rSCAN predicts that GeSi2Sn [#160] (+2.4% uniaxial strain along [1-100]) has an energy relative to the unstrained cell of 5.132 meV/atom and a uniaxial stress, positive in tension of 2.795 GPa.
PBE+D3(BJ) gives Pt3S2Se8Ti2 [#164] (on the lattice of Zr2Pt3S2Se8) a calculated band gap of 0.00 eV.
WC gives CKPTi2 [#99] a density of states within about 0.2 eV of the Fermi level of 0.295 states/eV per atom.
r2SCAN+D3(BJ) gives CdSn3O4 [Pmm2] (at 6 GPa) (remark: doubtful) a density of states within about 0.2 eV of the Fermi level of 0.089 states/eV per atom.